Relaxed structures from a DFT study of the reaction SiHCl3* → SiCl3* + H* on Ni-terminated δ-Ni2Si(100) (axes b < a < c) precovered with 5.7 CO per nm²

They can include metastable forms and reference structures, such as a clean host or a free molecule. Learned potentials proposed many of the starting structures, and made any amorphous part.

A slab (C6Ni48O6Si24), relaxed in rev-vdW-DF2 with the first 32 atoms held:
84
Lattice="10.2355 0 0 -0.551 10.2207 0 0 0 25" pbc="T T F"
Ni 0.311 1.679 6
Ni 7.85 4.234 6
Ni 5.154 6.789 6
Ni 2.457 9.344 6
Ni 4.737 0.949 6.646
Ni 2.041 3.504 6.646
Ni 9.58 6.059 6.646
Ni 6.883 8.614 6.646
Si 9.008 0.055 6.872
Si 6.311 2.61 6.872
Si 3.615 5.165 6.872
Si 0.918 7.72 6.872
Si 2.542 1.332 7.232
Si -0.155 3.887 7.232
Si 7.384 6.443 7.232
Si 4.687 8.998 7.232
Ni 8.507 2.226 7.459
Ni 5.81 4.782 7.459
Ni 3.114 7.337 7.459
Ni 0.417 9.892 7.459
Ni 6.777 0.401 8.104
Ni 4.081 2.956 8.104
Ni 1.384 5.511 8.104
Ni 8.923 8.067 8.104
Ni 0.762 2.154 8.508
Ni 8.3 4.709 8.508
Ni 5.604 7.264 8.508
Ni 2.907 9.819 8.508
Ni 9.268 0.329 9.154
Ni 6.571 2.884 9.154
Ni 3.874 5.439 9.154
Ni 1.178 7.994 9.154
Si 5.003 1.229 9.305
Si 2.3 3.789 9.318
Si 9.851 6.333 9.318
Si 7.148 8.895 9.305
Si 6.052 5.048 9.736
Si 3.359 7.596 9.735
Si 0.67 10.147 9.736
Si 8.729 2.461 9.801
Ni 2.795 1.604 9.896
Ni 0.081 4.136 9.913
Ni 7.642 6.71 9.896
Ni 4.915 9.238 9.897
Ni 7.161 0.806 10.562
Ni 1.878 6.033 10.593
Ni 4.567 3.464 10.666
Ni 9.404 8.58 10.666
Ni 0.331 1.609 11.066
Ni 7.78 4.249 11.066
Ni 5.078 6.723 11.088
Ni 2.396 9.265 11.088
Ni 4.678 0.883 11.506
Ni 1.986 3.452 11.526
Ni 9.531 6.002 11.526
Ni 6.82 8.552 11.506
Si 3.521 5.069 12.139
Si 0.827 7.621 12.139
Si 2.492 1.264 12.163
Ni 8.455 2.171 12.215
Si 6.213 2.511 12.164
Si 10.026 3.83 12.234
Si 7.318 6.389 12.162
Si 4.638 8.945 12.198
Si 8.363 10.172 12.163
Ni 5.774 4.748 12.62
Ni 3.075 7.296 12.622
Ni 0.385 9.854 12.62
Ni 1.304 5.427 12.884
Ni 6.715 0.335 12.951
Ni 3.969 2.848 12.993
Ni 8.82 7.95 12.993
C 5.956 4.974 14.367
C 3.149 7.374 14.386
C 0.603 10.046 14.366
C 6.647 0.264 14.717
C 3.804 2.591 14.738
C 8.569 7.774 14.738
O 6.062 5.118 15.503
O 3.204 7.428 15.534
O 0.744 10.156 15.503
O 6.603 0.219 15.865
O 3.693 2.408 15.868
O 8.387 7.657 15.867
